First-principles data

[DFT (r2SCAN)] In8Ga8SiP11Sb4 in P3m1: computed energy of the lowest unoccupied state relative to the highest occupied state = 0.000 eV
[DFT (r2SCAN)] Ga5AlN4As2 in Cm, neutral Ga vacancy (site 5 of 5), 36-atom cell, from the pure elements: formation energy = 3.3 eV
[DFT (PBEsol)] monoclinic Mo₃Ta₄(100) surface in C2/m, d_slab = 10.1 Å: work function = 4.2 eV
[DFT (LDA)] rhombohedral IrFe₃Si₄ in R3, neutral Fe antisite on the Ir site (Fe_Ir), supercell of 32 atoms: D(E) averaged from about 0.4 eV below to about 0.4 eV above EF = 0.814 states/eV per atom, electron spin polarization in an energy window around EF = 0.32 %, M_tot per cell = 2.815 μB, maximum local spin moment = 0.249 μB
[DFT (PBEsol)] orthorhombic AlCoLa(100) surface in Pbcm, d_slab = 11.1 Å: surface energy σ = 0.8 J/m2
[MACE-MPA-0+D3(BJ) (machine-learned potential)] AgBGeO4 in I-4, (100) surface, 4.9 Å film: surface energy σ = 0.5 J/m2
[hybrid DFT (HSE06)] tetragonal TaTiGe(001) surface in I4/mmm, d_slab = 7.1 Å (remark: doubtful: it includes the strain energy of another functional's geometry): surface energy σ = 1.6 J/m2
[DFT (r2SCAN)] WPt12 in Im-3: cell parameter a = 7.437 angstrom
[DFT (PBEsol)] Sr2InSn in Fm-3m: elastic stiffness coefficient c44 = 30.11 GPa, Poisson's ratio (Voigt–Reuss–Hill average) = 0.290
[DFT (PBEsol)] monoclinic Pt₃Si(010) surface, d_slab = 7.8 Å: work function = 5.2 eV
[DFT (r2SCAN)] orthorhombic Ga₅Ti₃ in Pmmm, W incorporated on the Ti sublattice (W_Ti) (next to 8 Ga and 4 Ti), on 1 of 12 sublattice sites: cell parameter a = 3.809 angstrom, cell parameter along the b axis = 3.993 angstrom, unit-cell parameter c = 8.091 angstrom, mean dopant–neighbour distance over the 12 closest atoms = 2.798 angstrom, per-atom volume change ΔV/V0 = -0.425 %
[DFT (r2SCAN)] cubic SnNb₂Ti(110) surface in F4̄3m, d_slab = 9.3 Å: computed Eg = 0.0 eV